Calculated properties

crystal; case; functional; remark; result
vacuum-separated Hf0.5Zr0.5O2 (011) slab containing 8 cation layers and constructed from the monoclinic structure (space group P21/c); Hf and Zr in alternate planes, with 1 HF taken up on each face per 38 Å² cell; r2SCAN on r2SCAN+rVV10 geometries; not checked against measurements; "surface energy (mean of both faces, relative to the crystal and free HF at 0 K) 0.44 J m⁻²; energy with respect to the bulk monoclinic (P21/c) phase and isolated HF at 0 K 128.7 meV per cation; binding energy per adsorbed HF relative to the pristine film (negative for favorable binding) -2.880 eV"
freestanding (001)-oriented film of TiO2 in the α-PbO2 structure (Pbcn, 6 cation layers thick); indexed on a 4.5 × 5.5 × 4.9 Å cell, 2×1 cell, with 3 H2O taken up on each face per 50 Å² cell; r2SCAN on r2SCAN+rVV10 geometries; the same calculation in r2SCAN+rVV10 missed its lab check; "surface energy (mean of both faces, relative to the crystal and free H2O at 0 K) 0.06 J m⁻²; binding energy per adsorbed H2O relative to the pristine film (negative for favorable binding) -1.295 eV"
freestanding (112)-oriented tetragonal ZrO2 (P42/nmc) thin film with a thickness of 8 cation layers; indexed on a 3.6 × 3.6 × 5.2 Å cell, with 2 × (O replaced by 2 F) on each face per 37 Å² cell; one-shot HSE06 on r2SCAN+rVV10 orbitals and geometries; "not checked against measurements; it may have no barrier to the lower form; only metastable"; "surface energy (mean of both faces, relative to the crystal and free HF and H2O at 0 K) -0.66 J m⁻²; energy above the monoclinic bulk (space group P21/c), with HF and H2O referenced to the free molecules at 0 K -92.4 meV per cation"